Simulation summary

* inverse spinel magnesium orthostannate [Imma], oxygen-site nitrogen (NO), Wyckoff 8i, x = 0.23, y = 0.25, z = 0.0, growth conditions giving the defect its lowest formation energy: r2SCAN with HSE06 band edges formation energy (charge +1, Fermi level at VBM) 2.44 eV, formation energy (charge 0, Fermi level at VBM) 3.36 eV, formation energy (charge -1, Fermi level at VBM) 5.84 eV